Sc2TeS in P63/mmc / r2SCAN / n(S 3p) per atom summed over filled states 4.7 / normalized first moment of the occupied S 3p projected density of states about EF -5.78 eV
Heusler Zr2TiAl / r2SCAN / volume-specific absorption cross-section σ_abs/V of a small sphere in H₂O (400–700 nm) 11 μm²/μm³ / volume-specific absorption cross-section σ_abs/V of a small sphere in H₂O (700–1350 nm) 4.9 μm²/μm³
cubic SrNi3Rh4O12 in Im-3 / r2SCAN+U / volume-specific absorption cross-section σ_abs/V of a small sphere in H₂O (400–700 nm) 13 μm²/μm³ / volume-specific absorption cross-section σ_abs/V of a small sphere in H₂O (700–1350 nm) 9.9 μm²/μm³
tetragonal Ag3Al in I4/mmm / r2SCAN / reflectivity (450 nm) 59 % / reflectivity (550 nm) 67 % / reflectivity (633 nm) 77 % / reflectivity (650 nm) 79 %